compound  symmetry  functional  result
cubic LaRh4Bi  F-43m  DFT-r2SCAN  closest Rh–Rh contact distance 2.66 Å; Rh–Bi nearest-neighbor distance 3.15 Å; La–Rh nearest-neighbor distance 3.16 Å
trigonal Ba2YS3  P-3m1  r2SCAN+rVV10  g(E_F) 0.27 per eV per atom